{"compound": "HfMnZn2", "space_group": "Pmn2_1", "method": "r²SCAN", "site magnetic moment (max.) [μ_B]": 3.98, "magnetic polarization J [T]": 0.52, "magnitude of the spin polarization at the Fermi level [%]": 14, "energy advantage of parallel spin alignment over the best alternative arrangement [meV per magnetic atom]": 17}
{"compound": "Sr2BiFeO6", "space_group": "P2_1/c", "method": "r²SCAN+U", "site magnetic moment (max.) [μ_B]": 3.95, "magnetic polarization J [T]": 0.00, "energy advantage of parallel spin alignment over the best alternative arrangement [meV per magnetic atom]": -80}
{"compound": "ZnNbF6", "space_group": "P2_1", "method": "r²SCAN", "site magnetic moment (max.) [μ_B]": 0.48, "magnetic polarization J [T]": 0.00, "energy advantage of parallel spin alignment over the best alternative arrangement [meV per magnetic atom]": -11}
{"compound": "Y4Co9Ni4Cu4Al3", "space_group": "P6/mmm", "method": "r²SCAN", "remark": "the magnetic order is undecided", "site magnetic moment (max.) [μ_B]": 1.75, "magnetic polarization J [T]": 0.00, "magnitude of the spin polarization at the Fermi level [%]": 0.00, "energy advantage of parallel spin alignment over the best alternative arrangement [meV per magnetic atom]": -10.3}
{"compound": "CuFeSc2O5", "space_group": "P-6m2", "method": "r²SCAN+U", "site magnetic moment (max.) [μ_B]": 3.76, "energy advantage of parallel spin alignment over the best alternative arrangement [meV per magnetic atom]": -247}
{"compound": "Sr2Cu2IrO5", "space_group": "P-1", "method": "r²SCAN", "site magnetic moment (max.) [μ_B]": 0.43, "magnetic polarization J [T]": 0.00, "energy advantage of parallel spin alignment over the best alternative arrangement [meV per magnetic atom]": -4}
{"compound": "Ni4FeO5", "space_group": "I4/m", "method": "r²SCAN+U", "site magnetic moment (max.) [μ_B]": 3.41, "magnetic polarization J [T]": 0.00}
{"compound": "BaMn2Cr2F12", "space_group": "R3m", "method": "r²SCAN", "remark": "the magnetic order is undecided", "site magnetic moment (max.) [μ_B]": 4.11, "magnetic polarization J [T]": 0.72, "energy advantage of parallel spin alignment over the best alternative arrangement [meV per magnetic atom]": 0.0}
{"compound": "VPd6Sn", "space_group": "P4/mmm", "method": "r²SCAN", "site magnetic moment (max.) [μ_B]": 1.70, "magnetic polarization J [T]": 0.00, "magnitude of the spin polarization at the Fermi level [%]": 0.00, "energy advantage of parallel spin alignment over the best alternative arrangement [meV per magnetic atom]": -18}
{"compound": "AcFe2Ge2", "space_group": "I4/mmm", "method": "r²SCAN", "site magnetic moment (max.) [μ_B]": 2.74, "magnetic polarization J [T]": 0.00, "magnitude of the spin polarization at the Fermi level [%]": 0.00, "energy advantage of parallel spin alignment over the best alternative arrangement [meV per magnetic atom]": -41}
{"compound": "Ni3Pa2O8", "space_group": "C2/m", "method": "r²SCAN+U", "site magnetic moment (max.) [μ_B]": 1.70, "magnetic polarization J [T]": 0.00, "energy advantage of parallel spin alignment over the best alternative arrangement [meV per magnetic atom]": -2}
{"compound": "NiGa2ZrN4", "space_group": "Cm", "method": "r²SCAN", "remark": "the magnetic order is undecided", "site magnetic moment (max.) [μ_B]": 1.47, "magnetic polarization J [T]": 0.13, "magnitude of the spin polarization at the Fermi level [%]": 21, "energy advantage of parallel spin alignment over the best alternative arrangement [meV per magnetic atom]": 0.0}
{"compound": "CaTiVCoCu", "space_group": "Imm2", "method": "r²SCAN", "site magnetic moment (max.) [μ_B]": 1.59, "magnetic polarization J [T]": 0.11, "magnitude of the spin polarization at the Fermi level [%]": 7}
{"compound": "MnGeTeO6", "space_group": "P312", "method": "r²SCAN+U+rVV10", "site magnetic moment (max.) [μ_B]": 4.34, "magnetic polarization J [T]": 0.00, "energy advantage of parallel spin alignment over the best alternative arrangement [meV per magnetic atom]": -7}
{"compound": "AlNb2O6", "space_group": "P4_2/mnm", "method": "r²SCAN", "site magnetic moment (max.) [μ_B]": 0.22, "magnetic polarization J [T]": 0.00, "energy advantage of parallel spin alignment over the best alternative arrangement [meV per magnetic atom]": -5}
{"compound": "NiScSe", "space_group": "P2_1/m", "method": "r²SCAN+rVV10", "remark": "the magnetic order is undecided", "site magnetic moment (max.) [μ_B]": 0.63, "magnetic polarization J [T]": 0.07, "magnitude of the spin polarization at the Fermi level [%]": 31, "energy advantage of parallel spin alignment over the best alternative arrangement [meV per magnetic atom]": 0.0}